Q: What does DFT (PBEsol) give for the (11-20) surface of WMoN2 [P3m1] (5.8 Å film)?
A: The valence band maximum below the vacuum level is 4.18 eV.

Q: What does DFT (PBEsol) give for MoReS2Te2 [Imm2]?
A: The density of electronic states g(E) within roughly 0.4 eV on either side of the Fermi level is 0.427 states/eV per atom.

Q: What does DFT (PBEsol) give for Ba₂ZrPbO₆ [P4/mmm]?
A: The cell volume per atom is 15.2 Å3/atom.

Task: estimate the DFT (PBEsol) result for a neutral niobium-site vacancy (V_Nb) in Li₂TaNbO₆ [R3] (simulation box of 40 atoms).
Answer: theoretical widest gap in the density of states around EF 2.946 eV and theoretical ε(lowest unoccupied) − ε(highest occupied) 0.000 eV

Q: What does DFT (PBE) give for Be₄Se₃S [P4̄3m]?
A: The cell volume per atom is 16.6 Å3/atom.

Q: What does r2SCAN meta-GGA give for a bromine-on-sulfur substitution (Br_S) in In₂Ga₂SSe₃ [P3m1] (on 1 of 4 sublattice sites) (remark: doubtful: it includes the strain energy of another functional's geometry)?
A: The substitution energy E_sub is 0.92 eV.

Task: estimate the DFT (PBEsol) result for the (1 1 0) surface of MnV [Pm3̄m] (10.1 Å thick) (remark: doubtful).
Answer: WF 4.84 eV

Task: estimate the DFT (PBEsol) result for the (0 1 0) surface of MoP₂ [Cmc2₁] (5.6 Å thick).
Answer: density of electronic states g(E) within roughly 0.2 eV on either side of the Fermi level 0.607 states/eV per atom